{"formula": "WReSe4", "sg": "P-6m2", "xc": "PBE+D3(BJ)", "density of states within about 0.2 eV of the Fermi level [states/eV per atom]": 0.546, "spin polarisation near the Fermi level [%]": 11.15, "largest spin moment on one atom [μB]": 0.334}
{"formula": "In₃Y", "sg": "Pm3̄m", "case": "at 10 GPa", "xc": "PBE", "density of states within about 0.2 eV of the Fermi level [states/eV per atom]": 0.440}